First-principles data

We ran r2SCAN+U on Sr<sub>3</sub>Fe<sub>2</sub>(SeO<sub>3</sub>)<sub>6</sub> in No. 167 (remark: without LO-TO splitting) and found that its highest optical phonon frequency at Γ is 863 cm⁻¹.
When Sr2IrO4 in I41/acd is calculated with r2SCAN, the Fermi-level DOS including spin-orbit effects is 0.28 per eV per atom.